First-principles data

low-density a-InGaZnO4 (ρ = 5.53 g/cm³), Ga atom (bonded to 4 O at 1.83 to 1.86 Å), pristine, quenched model 1 / LAK on r²SCAN geometries (remark: such values missed their lab check; a learned potential made the glass) / ⁷¹Ga NMR quadrupolar coupling parameter C_Q: 12.6 MHz